the gas-phase dissociation CrOCl2 → CrOCl + Cl | PBE0-D3(BJ)//ωB97X-D3(BJ) (remark: not checked against measurements) | dissociation energy at 0 K: 3.58 eV
amorphous In-Ga-Zn oxide (In:Ga:Zn = 10:1:1), O atom (bonded to 4 In at 2.09 to 2.22 Å), defect-free, quenched sample 2 | LAK on r2SCAN geometries (remark: such values missed their lab check; a learned potential made the glass) | ¹⁷O C_Q: 1.60 MHz